With HSE06 on r2SCAN geometries, we obtain for InSb:Ge (F-43m, N_Ge = 9.0×10²⁰ cm⁻³, 6.25% of In sites) (neutral dopants in a periodic supercell, lattice constants fixed at the undoped r2SCAN+rVV10 values, without SOC) (remark: not checked against measurements; unreliable, as the coarse k-mesh may polarize the carriers falsely; its carriers are neither clearly free nor bound) a total moment μ_tot per dopant of 0.50 Bohr magnetons, a Ge magnetic moment of 0.06 Bohr magnetons and a magnetic moment on the neighbours of Ge of 0.19 Bohr magnetons.
With DD-PBE0 on HSE06 geometries, we obtain for Zr on Al's site next to a vacancy of Al in wurtzite AlN in P63mc (charge -1, spin 1/2, about C1 symmetry, nucleus: Al with 4 N at 1.86 to 1.89 Å, 1.89 Å from the atom with the most spin) (remark: the isotropic part lacks core polarization) a ²⁷Al isotropic hyperfine coupling constant of -25.6 MHz and a b(²⁷Al) = (A_∥ − A_iso)/2 of 1.23 MHz.
With DFT (r2SCAN), we obtain for the (Fe_Ga–Be_i) defect complex in α-GaN (charge +1, Cs symmetry, local vibrational mode: the highest of 7) a wave number within the harmonic approximation of 916 cm^-1.
With PBEsol ΔSCF on HSE06 geometries, we obtain for a Si atom (bonded to 1 H at 1.47 Å, 2 O at 1.62 to 1.76 Å and 1 Si at 2.31 Å; bonded to the added H; 0.2 Å into the Si0.75Ge0.25 from the interface) at interstitial H (charge +1; 0.4 Å into the amorphous SiO2 from the interface) in a stack of SiO2 on (001)-oriented Si0.75Ge0.25 strained to match the silicon lattice (remark: atoms' shifts narrowly missed their lab check; one small model of the interface; the alloy is an ordered stand-in; includes a wider rearrangement of the stack; the frozen core made Si's shifts 12% too large in test molecules) a defect-induced shift in the Si 2p binding energy of the same atom of 0.47 eV, an initial-state Si 2p binding energy shift relative to the same atom in the defect-free structure of 0.62 eV and a final-state (screening) contribution to the Si 2p binding energy shift relative to the same atom in the defect-free structure of -0.15 eV.
Calculations on the Si-Si bond of the SiGe cluster model Si(OH)3-Si(SiH3)(GeH3)2 undergoing oxidation by peroxyacetic acid in aqueous solution (3 additional explicit water molecules, 1 M etchant, stepwise oxidation) with LC-ωPBE-D3(BJ)/SMD//B3LYP-D4 (remark: this method missed its lab check) yield a complexation free energy at 25 °C (reactant complex minus separated reactants) of 11.9 kJ/mol, a Gibbs energy of activation for TS1 measured from the separated reactants (Si-O formation and H transfer, 25 °C) of 74.4 kJ/mol, a free energy of intermediate 1 (adduct) at 25 °C with respect to the separated reactants of 70.9 kJ/mol, a Gibbs free energy of the second intermediate (adduct) relative to the separated reactants at 25 °C of 45.7 kJ/mol, a TS3 ΔG relative to infinitely separated reactants, Si-O bond formation, Si-Si bond cleavage, O-O bond cleavage and H transfer, 25 °C of 85.0 kJ/mol and a ΔG of the product complex vs. separated reactants (25 °C) of -502.5 kJ/mol.
Calculations on Zn on Al's site near the interface of amorphous Al2O3 on amorphous InGa3Zn2O8 (5.2 Å into the amorphous Al2O3 from interface 1, at a site bonded to 6 O) with hybrid DFT (HSE06) (remark: one site in one model; this method missed its lab check) yield an E_t − E_v (0/-1), a-InGa3Zn2O8 of 1.38 eV, an E_C − E_t (0/-1, a-InGa3Zn2O8) of 1.48 eV, an E_t − E_v (0/-1), a-Al2O3 of 1.03 eV and an E_C − E_t (0/-1, a-Al2O3) of 4.41 eV.
With DFT (r2SCAN), we obtain for Mn substituting for Ni at the (111) twin boundary in MnP-type NiSi (substituting on the most compressed Ni site, one solute atom per 1.14 nm²) (remark: not checked against measurements) a solute binding energy relative to a substitutional site in bulk NiSi, negative if bound of 0.19 eV.
With TASK, we obtain for an O vacancy with 2 N in place of 2 O beside it near the interface of monoclinic HfO2(001) on amorphous SiO2 (d = 0.2 Å from interface 1 into m-HfO2) (remark: one site in one model; a metastable level in HSE06; the defect moves or rebonds away from this site; includes a wider rearrangement of the stack; the same calculation in HSE06 missed its lab check) an E_t − E_V (+1/0, m-HfO2) of 1.83 eV, an E_t − E_V (0/-1, m-HfO2) of 4.96 eV and an E_t − E_V (-1/-2, m-HfO2) of 3.82 eV.
With rev-vdW-DF2 on r2SCAN+rVV10 geometries, we obtain for one B atom on free-standing monolayer h-BN with a four-atom hole (one B and its three neighbours) (remark: r2SCAN+rVV10 missed the one such barrier measured; bonds of the sheet break open; only between two bound sites, not for getting free; leaving the opening costs more; changing places with one of the sheet's atoms may be far easier; partly strain, at r2SCAN+rVV10's lattice constant) a penetration barrier through the sheet from the landing site of 0.39 eV.
With DFT-PBEsol, we obtain for the band of the Si-O stretch of OH bonded to Si (mixed with the motion of the slab's own bonds; the lower in wavenumber of 2 such; one mode per cell) at the reacting site after the step O-H* + O-HfI3* → (O)2HfI2* + HI (earlier: HfI4 binds at O-H and loses I as HI) on amorphous SiO2 with 4.1 OH per nm² (1.5 nm² cell) (remark: not checked against measurements; one small patch, and a learned potential made the glass; the product may have lower forms; rough, from few k-points) an infrared intensity per cell, sum of the two in-plane polarizations of 190 km/mol.
With binary-encounter-Bethe (BEB) theory on G0W0 levels//ωB97X-D3(BJ), we obtain for gaseous SiFClI (name: chlorofluoroiodosilyl radical) (remark: not checked against measurements) a total EI cross section (70 eV) of 12.3 Å², a total EI cross section (100 eV) of 11.7 Å², a total EI cross section (200 eV) of 9.01 Å², a total EI cross section (500 eV) of 5.18 Å² and a total EI cross section (1000 eV) of 3.12 Å².
With rev-vdW-DF2, we obtain for the reaction Cu(dmap)2* + H* → Cu(dmap)* + Hdmap* on Al-terminated θ-CuAl2(001) precovered with 16.4 H per nm² (1.83 nm² cell, Hdmap: 1-dimethylamino-2-propanol, dmap: 1-dimethylamino-2-propoxide) (remark: this method missed its lab check on clean surfaces' barriers; the surface itself rearranges; a bond is so stretched that an adsorbate may be little more than its pieces; the layer rearranges into a higher form than its reference, and a lower one may exist; an adsorbed state may be short-lived; it may split as it lands; the barrier may be far too high, as the path may not begin at the reactant's lowest pose; may include a further rebuilding of the surface) an E_TS − E_IS, with the reactants adsorbed separately as the initial state of 3.13 eV.
Calculations on an In atom (bonded to 6 O; 2.83 Å from the defect) at interstitial H (charge -1; as a hydroxyl; nearest metals In at 2.6 Å, In at 2.8 Å, In at 2.8 Å, In at 2.8 Å and In at 2.8 Å) in a-In-Zn-O (cation ratio In:Zn = 5:1) with HSE06 on r2SCAN geometries (remark: such values missed their lab check, which had only other elements; a learned potential made the glass; it may ionize in a larger cell; metals trap two of the electrons, and in HSE06 such forms are almost never as stable as charge +1; includes a lasting rearrangement of the glass) yield a C_Q(¹¹⁵In) of -89 MHz.
With HISS, we obtain for substitutional F at the O site in amorphous InGaZnO4 (where the host O had bonds of 1.89, 2.07, 2.13 and 2.15 Å to Ga, Zn, In and Zn, respectively) (remark: a learned potential made the glass; not checked against measurements; one site in one model) a Fermi level, counted upwards from the conduction band minimum, at which the ion takes two electrons and parts into a neutral O vacancy and a distant ion (charge +1) of 0.28 eV.
With DFT (r2SCAN), we obtain for BAs (F-43m) with Cd on 6.25% of the B sites (2.3×10²¹ cm⁻³) (periodic array of neutral dopants, at the undoped r2SCAN lattice, no spin-orbit coupling) (remark: not checked against measurements) a VBM shift upon doping, with host-core alignment of 0.549 eV, an unfolded spectral weight of the valence band maximum of 68 %, a percentage contribution of cadmium to the valence band maximum (VBM) of 10 %, a shift of the conduction band minimum on doping, referenced to the host atomic cores of 0.159 eV, a spectral weight retained by the conduction band edge of 90 % and a CBM weight on Cd of 4.3 %.
Calculations on the reaction Hf* + 4 Cl* + 3 NH3(g) → Hf vacancy + HfCl(NH2)3(g) + 3 HCl(g) at a top Hf atom (originally bonded to 4 O and 3 Cl) on chlorinated m-HfO2(-111), Cl areal density 9.2 × 10¹⁴ cm⁻² (1.31 nm^2 surface supercell) with HSE06-D3(BJ)//r2SCAN+rVV10 (remark: r2SCAN+rVV10 missed its lab check on which materials etch; includes the strain of a crowded layer; may include a rearrangement of the surface) yield an overall ΔE per removed atom of 4.84 eV.
With ωB97M-V/SMD//B3LYP-D4, we obtain for the first intermediate in the aqueous cleavage of the Ge-Si bond of Ge(OH)-Si at a corner of a ten-atom cage cut from silicon and capped with H, as on a (111) face, with Si elsewhere (a cluster model of SiGe) by OH⁻ (3 further explicit waters, etchant at 1 mol/L, associative path; at this point: adduct) a Wiberg bond index (WBI) for the Ge-Si bond to the departing group of 0.94, an IAO-derived charge of the germanium center of 0.53 e and a q_IAO(leaving Si) of 0.23 e.
Calculations on a short-circuited TiN(111)/Hf0.5Zr0.5O2(001)/TiN(111) capacitor with a polar Pca2_1 film and Ti-terminated electrodes (8 cation planes thick, ordered alloy, rock-salt TiN strained to fit the film, abrupt single-domain model, polarization counted from cubic fluorite, with Hf in place of all the outermost cations at its top interface, polarized toward the top interface, planes counted from the interface that the polarization points away from) with r2SCAN+rVV10 (remark: not checked against measurements) yield an out-of-plane component of the cation–anion relative polar displacement for cation layer 2 of 0.28 Å, an out-of-plane component of the cation–anion relative polar displacement for cation layer 3 of 0.29 Å, an out-of-plane component of the cation–anion relative polar displacement for cation layer 4 of 0.29 Å, an out-of-plane component of the cation–anion relative polar displacement for cation layer 5 of 0.29 Å, an out-of-plane component of the cation–anion relative polar displacement for cation layer 6 of 0.29 Å and an out-of-plane component of the cation–anion relative polar displacement for cation layer 7 of 0.29 Å.
With LAK on r2SCAN geometries, we obtain for a Ga atom (bonded to 4 O; 2.96 Å from the defect) at an O vacancy holding one H (charge -1; as H on metal; the missing O was bonded to 1 In and 2 Zn; nearest metals Zn at 1.8 Å, In at 1.9 Å, Zn at 1.9 Å, In at 3.1 Å and Ga at 3.5 Å) in a-InGaZnO (In:Ga:Zn = 3:1:2) (remark: such values missed their lab check; a learned potential made the glass; it may ionize in a larger cell; metals trap two of the electrons, and in HSE06 such forms are almost never as stable as charge +1) a ⁷¹Ga quadrupole coupling C_Q (eQV_zz/h) of 6.1 MHz.
Calculations on HfO2:Ca (6.25 cat%) in the monoclinic P21/c phase with compensating V_O on 3.12% of sites (film constrained in plane to the (001) net of the polar phase, biaxially strained by -2%, own lowest-energy orientation, alloy modeled by one Hf30Ca2O62 SQS) with DFT (r2SCAN) (remark: not checked against measurements) yield an energy relative to the polar orthorhombic Pca2_1 film of -25.6 meV per formula unit.
With DFT (r2SCAN), we obtain for a free-standing (110) slab, 1.21 nm thick, of Rh in Fm-3m (slab of 9 atomic layers, ordered F adlayer (9.8 atoms/nm²) on the top surface) (remark: magnetic here, unlike the bulk, perhaps spuriously; functionals differ widely on its moments) a maximum atomic magnetic moment of 1.20 Bohr magnetons, a min. on-site moment μ_min (negative if antiparallel to μ_max) of -0.14 Bohr magnetons and a signed sum of atomic magnetic moments in the 10-atom cell of 2.82 Bohr magnetons.
With LAK on r2SCAN geometries, we obtain for an O atom (bonded to 3 Ga; 2.86 Å from the defect) at interstitial H (charge +1; as a hydroxyl; nearest metals Ga at 2.4 Å, In at 2.5 Å, In at 2.5 Å, Zn at 2.7 Å and Ga at 2.9 Å) in a-InGaZnO (In:Ga:Zn = 1:3:2) (remark: such values missed their lab check; a learned potential made the glass) an oxygen-17 quadrupolar coupling C_Q of 5.47 MHz.
With rev-vdW-DF2, we obtain for AlI3 adsorbed on the Al/Ir-terminated (110) surface of IrAl precovered with Al at 3.9 nm⁻² (cell cross-section 1.02 nm^2) (remark: this method missed its lab check on clean surfaces; it may split as it lands) a binding energy to the surface (negative if bound) of -2.43 eV and an adsorption energy difference from the bare surface (positive if weaker) of 0.82 eV.
Calculations on the polar Pca2₁ phase of HfO2 with 6.25 cat.% Gd and compensating vacancies on 1.56% of O sites ((001) film, +1% biaxial strain, Hf30Gd2O63 SQS cell, homogeneous polarization switching via the tetragonal phase) with DFT-PBEsol (remark: not checked against measurements; the tetragonal structure is no minimum here, so the path may pass by others) yield a ferroelectric switching energy barrier of 68.7 meV per formula unit, an end-point energy difference of the switching path (final minus initial) at fixed dopant arrangement of 19.7 meV per formula unit and a spontaneous polarisation along c, taken as half the switched charge of 46.3 μC/cm2.